First-principles data

Compound	Space group	Method	Highest polar longitudinal frequency [cm-1]
hydrogen hexatitanate (Ti6O11(OH)2)	C2/m	DFT-r2SCAN	3595
Zr2N2S	P-3m1	DFT-r2SCAN	690